Computed values

InGaZnO$_4$ (amorphous, low density, 5.53 g/cm³), O atom (of a hydroxyl; neighbours In at 2.18 Å (which has 5 O), In at 2.30 Å (5 O), In at 2.35 Å (6 O); H at 0.977 Å; 0.98 Å from the defect) at interstitial H (charge +1; as a hydroxyl; nearest metals In at 2.6 Å, In at 2.6 Å, In at 2.7 Å, Ga at 2.8 Å and Ga at 2.8 Å)
functional: LAK ΔSCF on r2SCAN geometries
remark: a learned potential made the glass; includes a lasting rearrangement of the glass; without the cell's charged background, about 0.2 eV higher per unit of positive charge
O 1s core-level shift (CLS) from the mean O binding energy in the pristine film: 1.57 eV